Calculations on Rh4 Ti11 Zn9 (Cmmm) with r²SCAN yield a principal EFG component V_zz at the Rh site of -9.37 ×10²¹ V/m² and a Rh quadrupolar asymmetry parameter η_Q of 0.77.
Calculations on Ce1 O9 Ta3 (C2/m) with r2SCAN+U yield a formation energy of -3.40 eV per atom.
Calculations on Cl6 K1 Li2 U1 (C2/c) with r2SCAN+U yield a fully spin-polarised energy range at the top of the valence band of 3.07 eV and an energy separation between the spin-up and spin-down conduction band minima of 0.39 eV.
Calculations on Br1 I1 O2 Y2 (P4mm) with r2SCAN+rVV10 shifted to the HSE06 gap yield a long-wavelength index of refraction of 2.06, a high-frequency dielectric constant of 4.25, an index of refraction at 589 nm of 2.11, a birefringence Δn at long wavelengths of 0.107, a Δn at 589 nm of 0.118 and an Abbe's number of 30.